First-principles data

[rev-vdW-DF2] hydroxylated (101) face of α-cristobalite SiO2 with 4.9 OH nm⁻² present as single silanols, band of the Si-O stretch of OH bonded to Si (mixed with the motion of the slab's own bonds; bend of OH bonded to Si; one mode per cell) at the reacting site before the step O-HfCl3* + NH3 → O-HfCl2(NH2)* + HCl (earlier: HfCl4 binds at O-H and loses Cl as HCl), slab model with a cell area of 1.6 nm²: mean length of the stretching bonds = 1.633 Å
[r2SCAN+rVV10] otherwise H-covered Si(001)-2×1, band of the Si-Si stretch of SiH2 bonded to two Si (mixed with the Si-Si stretch of SiH3 bonded to Si; motion of the slab's own bonds; one mode per cell) at the reacting site after the step Si2H6(g) → Si2H5* + H* (at the two atoms of one dimer (bare Si and bare Si)), 2.4 nm² cell (remark: the product may have lower forms): mean length of the stretching bonds = 2.351 Å, Cartesian force constant between the bond's two atoms (along the bond) = 8.4 eV/Å², share of the named motion in the band = 44 %